formula & space group & method & remark & formation energy referenced to the Cmmm phases of Sc2TiPd3 and Sc2VPd3 [meV per atom] \\
\hline
Sc4TiVPd6 & C2/m & PET-OMat-S (machine-learned potential) & doubtful: the cell and its end members may not have kept one structure & -2.585 \\